DFT results

Within ωB97M-V//r2SCAN+rVV10, the etch step CH3Cl(g) → CH3 (on 1 O) + Cl (on 1 Hf) (CH3Cl breaking its C-Cl bond) on clean amorphous HfO₂ surface (lateral cell area of 1.19 nm²) (remark: not checked against measurements; one patch of a glass that a learned potential made) is found to have a reaction barrier with respect to the adsorbed reactant of 1.52 eV, a transition-state energy relative to the separated reactants of 0.45 eV and a reverse activation energy of 2.31 eV.

Vacancy-mediated As diffusion on the Si sublattice in MnP-type NiSi in Pnma (path: the lowest for long-range travel along one line) was studied in DFT (PBEsol) (remark: not checked against measurements), where its activation barrier for hopping equals 1.61 eV, its pressure derivative of the migration barrier, dE_m/dP equals 5.1 Å³, its ∂Em/∂ε_biax in the (001) plane, tensile strain positive equals -79 meV/% and its strain coefficient of the migration energy under uniaxial tension along [100] equals -60 meV/%.

Within r2SCAN+rVV10, an m-ZrO₂ (011) slab in vacuum (P21/c, 8 cation layers) (surface loading of 3 HCl for every 38 Å² of each face) (remark: not checked against measurements; sensitive to the arrangement of H) is found to have a magnitude of the vacuum-level step across the film of 0.00 eV and an IE shift vs. bare film (from bulk Ev, avg. of both faces) of 1.73 eV.

one silver atom on an unsupported 1T-HfS₂ monolayer with two sulfur vacancies, one on each side, at the closest possible distance (at the saddle point for penetration through the sheet) was studied in r2SCAN+rVV10, where its distance from the sheet's mid-plane equals 0.06 Å, its net Bader charge of Ag equals -0.50 e, its shortest Ag–Hf distance d_min equals 2.57 Å, its shortest Ag–S distance d_min equals 2.63 Å and its energy cost of deforming the sheet equals 0.65 eV.

Within r2SCAN+rVV10//rev-vdW-DF2, the O₂ adsorbate on a Sc/Si-terminated ScSi(010) slab (bulk axes c < a < b) (remark: the same calculation in rev-vdW-DF2 missed its lab check; the program warned about an electronic state) is found to have an adsorption energy ΔE_ads (exothermic negative) of -3.98 eV and a reaction energy of formation from gaseous H₂O and gaseous H₂ of 0.99 eV.

Within DFT (r2SCAN), a Zn atom (bonded to 4 O; 3.36 Å from the defect) at an O vacancy (charge +2; the missing O was bonded to 1 In and 2 Ga; nearest metals In at 2.1 Å, Ga at 2.6 Å, Ga at 2.6 Å, In at 3.3 Å and Zn at 3.4 Å) in low-density non-crystalline InGaZnO₄ (mass density 5.53 g/cm³) (remark: such values missed their lab check; a learned potential made the glass) is found to have a ⁶⁷Zn quadrupolar coupling constant C_Q of 20.8 MHz and an EFG asymmetry parameter η of 0.41.

the reaction Al(C2H5)3* → Al(C2H5)2* + C2H5* on Al/Ni-terminated NiAl(110) precovered with 6.4 CO per nm² (simulation cell of 0.94 nm² in the surface plane) was studied in harmonic transition-state theory on RPBE//rev-vdW-DF2 (remark: the saddle has no imaginary mode on a rigid slab; may be too fast, as any rise to the separated fragments isn't counted), where its log10 γ (reaction probability per gas-phase collision with the surface, no blocking by the layer, 300 °C) equals -25.2.

A C atom (bonded to 3 H and C, and to Ru of the surface) of intact adsorbed acetylacetone (enol) on bare (110) face of RuAl (1.00 nm⁻² coverage) was studied in r2SCAN ΔSCF on r2SCAN+rVV10 geometries (remark: its lab check passed, but had no case like this), where its C 1s core-level binding energy relative to EF (calibrated against one experimental peak) equals 285.02 eV.

a-InGaZnO (In:Ga:Zn = 2:3:1) with one O atom replaced by F (O site, pre-defect bonds 1.84/1.85 Å to Ga and 2.16 Å to In, EF = EC, vs. ½F₂ and ½O₂) was studied in DD-PBE0 (remark: a learned potential made the glass; not checked against measurements; one site in one model), where its E^f (q = +1) equals 0.33 eV.

The reaction C4H10O3P* → C4H10O2P* + O* at a full inhibitor layer of butylphosphonic acid (bound by BuPO3H2 → PC4H10O3* + ½ H2; 5.4 per nm²) on bare Cu(111) (1.48 nm² cell) was studied in transition-state theory on optB88-vdW//r2SCAN+rVV10 (remark: r2SCAN+rVV10 missed its lab check on layers' densities and losses; other bonds change too), where its Arrhenius activation energy for the forward reaction (250 °C) equals 2.31 eV, its log10 of the forward reaction rate constant in s⁻¹, T = 250 °C equals -9.1 and its log₁₀ of the forward reaction rate per surface site (s⁻¹) at 250 °C, back reaction ignored equals -9.1.

SiHI₃ adsorbate on Mo₃Si(110), Si-terminated was studied in optB88-vdW//rev-vdW-DF2 (remark: the same calculation in rev-vdW-DF2 missed its lab check), where its adsorption energy ΔE_ads (exothermic negative) equals -2.30 eV and its ΔEf (vs. HI(g), SiH₄(g), H₂(g)) equals -4.37 eV.

CH₃C(CH₃)NH₂* dissociation to CH₃C(CH₃)NH* + H* at the (111) surface of rhodium was studied in rev-vdW-DF2 (remark: this method missed its lab check), where its forward activation barrier from the adsorbed reactant equals 1.21 eV.